DFT results

Within r2SCAN+D3(BJ), a sheet of SrH2S2 (P-3m1) (4 layers) is found to have a direction-averaged hole mass m$_{h}$ (harmonic mean) of 0.839 m₀.
As substituting for Si (site 1 of 2) in keatite (SiO2) (P43212) (1 in 12) was studied in DD-PBE0, where its calculated energy of the lowest unoccupied state relative to the highest occupied state equals 5.257 eV, its M$_{tot}$ per cell equals 1 μB and its largest atomic spin magnetic moment equals 0.242 μB.
The (11-20) facet of cubic gold (Fm-3m) (10.3 Å thick layer) was studied in EAM (force field), where its surface energy σ equals 0.98 J/m². When Au (Fm-3m) is measured, the mean surface energy is 1.4 J/m² (solid-vapor).
Within DFT (r2SCAN), a Re dopant on a Ta site (Re$_{\mathrm{Ta}}$) in orthorhombic CsB$_{2}$TaO$_{6}$ (Pmn2$_{1}$) (substituted fraction x = 1/4) (remark: doubtful) is found to have a substitution energy E$_{sub}$ of 6.13 eV.
Within r2SCAN-L, Pd substituting for Sn in alpha-SnS (Pnma) (1 in 16) (remark: doubtful) is found to have a calculated max. energy gap near E$_{F}$ of 0.466 eV. Experiment gives undoped SnS (orthorhombic, Pnma) a band gap of 1.11 eV (single crystal, 77 K, indirect, optical absorption).
Within BEEF-vdW, a Cd dopant on an Al site (Cd$_{\mathrm{Al}}$) in cubic aluminum orthovanadate (F-43m) (substituted fraction x = 1/8) (remark: doubtful: it includes the strain energy of another functional's geometry) is found to have a substitution energy E$_{sub}$ of 6.79 eV.
Within DFT (PBEsol), the (11-20) surface of ScHfN2 (R-3m) (4.8 Å film) is found to have a surface energy σ of 3.28 J/m².
Within r2SCAN+rVV10+SOC, the (0 0 1) facet of orthorhombic Al$_{5}$Pd$_{6}$ (Immm) (19.3 Å thick layer) is found to have a calculated electronic band gap of 0.00 eV.
Within hybrid DFT (HSE06), the (1 0 1) facet of tetragonal La$_{4}$Ca$_{3}$ (I4/mmm) (7.4 Å thick layer) (remark: doubtful) is found to have an average DOS within approximately ±0.2 eV of the Fermi level of 1.189 states/eV per atom.
monoclinic Ga$_{5}$Cu$_{6}$Sc$_{3}$ (C2/m) was studied in hybrid DFT (HSE06), where its average DOS within approximately ±0.4 eV of the Fermi level equals 0.388 states/eV per atom.
Within hybrid DFT (HSE06), the (1 1 0) facet of cubic GaCu$_{2}$Ti (Fm-3m) (4.2 Å thick layer) is found to have an average DOS within approximately ±0.2 eV of the Fermi level of 0.626 states/eV per atom.
V5B2C (I4/mcm) was studied in WC, where its average DOS within approximately ±0.4 eV of the Fermi level equals 0.504 states/eV per atom.
Within r2SCAN+SOC, the (1 1 0) facet of tetragonal PdTa (P4/nmm) (9.3 Å thick layer) is found to have a WF of 4.58 eV.
Within DFT (PBEsol), trigonal InAl$_{5}$Sb$_{6}$ (P31m) is found to have an atomic volume of 30.1 Å³ per atom.
Within hybrid DFT (HSE06), a (100)-oriented film of Ga$_{2}$Ni$_{2}$Ca (~8 Å thick, outermost Ca replaced by Eu) is found to have a magnetization M of 0.75 Bohr magnetons per atom.
Within AM05, monoclinic Sn$_{7}$Ni$_{4}$Sr$_{4}$Si (Cm) is found to have an average DOS within approximately ±0.4 eV of the Fermi level of 0.492 states/eV per atom.
Within DFT (r2SCAN), a neutral Pt-on-Ba antisite (Pt$_{\mathrm{Ba}}$) in monoclinic Pt$_{7}$CaBa$_{2}$B$_{2}$ (C2/m) (36-atom supercell) is found to have an average DOS within approximately ±0.4 eV of the Fermi level of 0.303 states/eV per atom.
Within PET-OMat-S (machine-learned potential), Hf6ZrNbN8 (C2) is found to have a ΔE$_{f}$ of -1.72 eV/atom.
Within PET-OMAD-S (machine-learned potential), tetragonal Pd$_{4}$ScBa$_{2}$Sb$_{3}$ (P-4m2) is found to have a C$_{44}$ of 19.84 GPa and an isotropic Poisson ratio (VRH) of 0.357.
Cs2MoOF5 (I4mm) was studied in hybrid DFT (HSE06), where its calculated electronic band gap equals 3.34 eV.
Within DFT (r2SCAN), the (11-20) surface of VMo3Ga2C2 (P3m1) (4.5 Å film) is found to have a surface energy σ of 2.39 J/m².
An O dopant on a N site (O$_{\mathrm{N}}$) in orthorhombic Ta$_{2}$CN (Cmc2$_{1}$) (substituted fraction x = 1/8) was studied in DFT (r2SCAN), where its average DOS within approximately ±0.4 eV of the Fermi level equals 0.469 states/eV per atom.
A neutral Co vacancy defect (Vac$_{\mathrm{Co}}$) in hexagonal Co$_{3}$Ir$_{3}$MoW (P-6m2) (24-atom supercell) was studied in hybrid DFT (HSE06) (remark: doubtful), where its M$_{tot}$ per cell equals 12.75 μB.
Within hybrid DFT (HSE06), a Pb dopant on a Na site (Pb$_{\mathrm{Na}}$) in tetragonal NaRbS (P4/nmm) (substituted fraction x = 1/8) is found to have a calculated max. energy gap near E$_{F}$ of 2.270 eV, a calculated energy of the lowest unoccupied state relative to the highest occupied state of 0.000 eV, a M$_{tot}$ per cell of 1 μB and a largest atomic spin magnetic moment of 0.221 μB.